{"compound": "HfO2 in the monoclinic P21/c phase with cation-site fractions of 6.25% Gd and 3.12% Ce and a compensating O-site vacancy fraction of 1.56%", "system": "stress-free, one quasi-random Hf29Gd2CeO63 cell", "method": "r2SCAN+rVV10", "crystallographic density [g/cm3]": 9.892, "effective IR-active phonon frequency [cm^-1]": 332}